{"compound": "Zn2BeSe3", "space_group": "Cmc21", "method": "DD-RSH-CAM with spin-orbit coupling", "calculated band gap [eV]": 3.8}
{"compound": "Ba2Mg3CdAs4", "space_group": "P-4m2", "method": "HSE06+D3", "calculated band gap [eV]": 1.1}
{"compound": "CsDySb2Te5", "space_group": "Pnma", "method": "HSE06 hybrid DFT", "remark": "4f levels left out", "calculated band gap [eV]": 1.3}
{"compound": "V2WO8", "space_group": "P212121", "method": "r2SCAN+U", "calculated band gap [eV]": 1.9}